DFT results

HSE06 run on KZnAs in P-6m2, no. 187 finished: computed bandgap = 1.06 eV